Computed values

## bare CoSi2(111), ending in a Si-Co-Si trilayer, Co atom (bonded to 4 C and Co) of intact adsorbed Co2(CO)8, coverage 0.91 per nm²
RPBE ΔSCF on r2SCAN+rVV10 geometries results
remark: its lab check passed, but had no case like this; at best metastable, as a reacted form is lower; a charge-transfer final state, so the main line may lie higher; less sure for a transition metal in a compound
Co 2p3/2 BE shift from the substrate signal: 1.80 eV

## clean C54 TiSi$_2$(001) surface, Co atom (in C3CoO3; bonded to 3 C, and to 2 Si and Ti of the surface) of reacted Co(CO)3(NO) (split into C3CoO3 (on Si and Ti), N (on Si and Ti) and O (on Si and Ti)), coverage 0.64 × 10¹⁴ cm⁻²
PBEsol ΔSCF on r2SCAN+rVV10 geometries results
remark: not checked against measurements; the thin slab distorts; the surface is metastable, as it has a lower form; other products may be lower; less sure for a transition metal in a compound
ΔBE(Co 2p3/2) vs. Co bonded to N and 3 C in Co(CO)$_3$(NO)(g) (adsorbate-free surface work function added): -3.89 eV

## Co(0001) (clean surface), surface Co atom (bonded to H and 9 Co, and to C of the adsorbate; level with the adsorbate-free surface's top heavy atom; one of 2 alike) beside intact adsorbed MgCp2, coverage 1.19 × 10¹⁴ cm⁻²
r2SCAN ΔSCF on r2SCAN+rVV10 geometries results
remark: its lab check passed, but had no case like this; partly dissociated, with a bond stretched by over 18%; at best metastable, as a reacted form is lower; about the mean of a spin-split line
Co 2p3/2 BE shift from the substrate signal: -0.12 eV
Co 2p3/2 CLS in the initial-state approximation, relative to the substrate peak: -0.20 eV
final-state term of ΔE$_B$(Co 2p3/2) relative to the substrate peak: 0.08 eV

## Al(111) (clean surface), Co atom (in C5H5Co; bonded to 5 C, and to 4 Al of the surface) of the adsorbed product of the step Co(C5H5)(CO)* → Co(C5H5)* + CO* (earlier: CoCp(CO)2 dissociates at its bond to CO), coverage 0.91 × 10¹⁴ cm⁻²
PBEsol ΔSCF on r2SCAN+rVV10 geometries results
remark: not checked against measurements; the product may have lower forms; less sure for a transition metal in a compound
core-level Co 2p3/2 binding-energy shift (relative to Co bonded to 7 C in gaseous CoCp(CO)2, after adding the adsorbate-free surface's work function): -3.77 eV

## bare NiSi(010), in the setting Pnma, whose b is the shortest axis, Co atom (bonded to 5 C and Co) of intact adsorbed dicobalt hexacarbonyl tert-butylacetylene, coverage 0.44 per nm²
RPBE ΔSCF on r2SCAN+rVV10 geometries results
remark: not checked against measurements; the thin slab distorts; the surface is metastable, as it has a lower form; partly dissociated, with a bond stretched by over 18%; a bond of the surface opens; less sure for a transition metal in a compound
core-level Co 2p3/2 binding-energy shift (relative to Co bonded to 5 C and Co in gaseous CCTBA, after adding the adsorbate-free surface's work function): -2.80 eV